Simulation summary

| Compound | Space group | Case | Method | Remark | Total spin population on the Co atoms [electrons] | Total spin population on the Hf atoms [electrons] | Total spin population on the O atoms [electrons] | Total spin population on the Zr atoms [electrons] |
|---|---|---|---|---|---|---|---|---|
| HfZrO4 | Pc | Co on Hf's site, polar orthorhombic phase, Hf and Zr in alternate (001) planes, charge +1, spin 1, about C1 symmetry | hybrid DFT (HSE06) | a lower, rearranged state exists; the ground state is unsure | 1.15 | 0.00 | 0.86 | 0.00 |